DFT results

Q: What does RPBE ΔSCF on r2SCAN+rVV10 geometries give for a Ru atom (in O3Ru; bonded to 3 O, and to Si and 2 Co of the surface) of reacted RuO4 (split into O3Ru (on Co and Si) and O (on Co and Si)) on pristine CoSi2(111) terminated by a complete Si–Co–Si triple layer (θ = 0.91 nm⁻²) (remark: not checked against measurements; other products may be lower; less sure for a transition metal in a compound)?
A: The core-level Ru 3d5/2 binding-energy shift (relative to Ru bonded to 4 O in gaseous RuO4, after adding the adsorbate-free surface's work function) is -9.88 eV.

Task: estimate the r2SCAN ΔSCF on r2SCAN+rVV10 geometries result for a Ru atom (in C14H18Ru; bonded to H and 6 C, and to 3 Ru of the surface) of reacted Ru(EtCp)2 (rearranged) on clean (0001) surface of ruthenium (θ = 0.99 nm⁻²) (remark: not checked against measurements; other products may be lower; less sure for a transition metal in a compound).
Answer: core-level Ru 3d5/2 binding-energy shift (relative to Ru bonded to 10 C in gaseous Ru(EtCp)2, after adding the adsorbate-free surface's work function) -0.40 eV, initial-state part of the Ru 3d5/2 shift (relative to Ru bonded to 10 C in gaseous Ru(EtCp)2, after adding the adsorbate-free surface's work function) 2.33 eV and final-state (screening) part of the Ru 3d5/2 shift (relative to Ru bonded to 10 C in gaseous Ru(EtCp)2, after adding the adsorbate-free surface's work function) -2.73 eV